Formula  Functional  Remark  Log10 of an upper bound on the high-pressure rate constant in s⁻¹ (200 °C)  Log10 of an upper bound on the high-pressure rate constant in s⁻¹ (300 °C)  Log10 of an upper bound on the high-pressure rate constant in s⁻¹ (400 °C)
gas-phase reaction SiMe3F → SiMe2F + Me  a collision-limit estimate on r2SCAN-D4//PBE0-D3(BJ)  not checked against measurements  -21.6  -14.6  -9.6